First-principles data

Compound; Space group; Case; Theory; Result; experimental value
rutile TiO2; P42/mnm; -; HSE06; calculated Eg 3.42 eV; band gap = 3.0 eV (rutile)
monoclinic PbSn2Te2Se; C2, monoclinic; -; PET-OMAD-S (machine-learned potential); heat of formation -0.36 eV per atom; -
GaAs; P42/mnm; +2.4% biaxial strain in the (001) plane; evGW0@r²SCAN; calculated Eg 1.07 eV; unstrained GaAs (phase not stated): band gap = 1.42 eV (crystalline material)
monoclinic BaTaNbO6; Cm, monoclinic; -; r2SCAN; cell volume per atom 15.7 A^3/atom; -